Calculated properties

Q: What does r²SCAN give for ThRu3Si2 (thorium ruthenium silicide) (space group P6/mmm, No. 191) (remark: metallic, and in good metals electrons carry most of the heat)?
A: The bulk over shear modulus is 2.11, the longitudinal sound speed is 5.82 km/s, the transverse sound speed is 3.14 km/s, the mean sound speed is 3.50 km/s, the Debye temperature is 410 K and the minimum lattice thermal conductivity is 1.0 W/(m K).

Task: estimate the r²SCAN result for the Co-Ga compound Co13Ga3 (space group Amm2, No. 38) (remark: metallic, and in good metals electrons carry most of the heat).
Answer: bulk over shear modulus 2.34, longitudinal sound speed 5.71 km/s, transverse sound speed 2.98 km/s, mean sound speed 3.33 km/s, Debye temperature 441 K and minimum lattice thermal conductivity 1.3 W/(m K)

Q: What does r²SCAN give for the La-Co-Al compound LaCo2Al10 (space group Cmcm, No. 63) (remark: metallic, and in good metals electrons carry most of the heat)?
A: The bulk over shear modulus is 1.46, the longitudinal sound speed is 7.06 km/s, the transverse sound speed is 4.23 km/s, the mean sound speed is 4.68 km/s, the Debye temperature is 556 K and the minimum lattice thermal conductivity is 1.4 W/(m K).

Task: estimate the r²SCAN result for CrS2 (space group Fd-3m) (remark: metallic, and in good metals electrons carry most of the heat).
Answer: bulk over shear modulus 2.56, longitudinal sound speed 4.60 km/s, transverse sound speed 2.33 km/s, mean sound speed 2.62 km/s, Debye temperature 296 K and minimum lattice thermal conductivity 0.75 W/(m K)